Simulation summary

Ca$_2$Ta$_2$O$_7$ (Fd$\bar{3}$m), uniaxially strained by +1% along [110], zero transverse strain | r2SCAN | directionally averaged hole effective mass (harmonic mean): 1.715 m_0 | E(ε) − E(0): 1.059 meV/atom | tension-positive uniaxial stress: 3.054 GPa
Cs$_2$AgSnBr$_5$Cl (I4mm) | LDA | mean atomic volume: 31.5 Å³/atom
Co3Fe2Pt (P3m1) | PBEsol (remark: without LO-TO splitting) | top zone-centre optical mode: 299 cm-1
Y$_2$S$_3$ (P$\bar{3}$m1) | PBEsol | crystal density: 4.035 g/cm3 | average nearest-neighbor distance ⟨d$_{NN}$⟩: 2.699 Å | unit cell dimension a: 4.298 Å | unit-cell edge length c: 7.047 Å | average distance from the S site to its first coordination shell: 2.814 Å; vs observed: Y2S3 (P21/m): density 3.82 g/cm³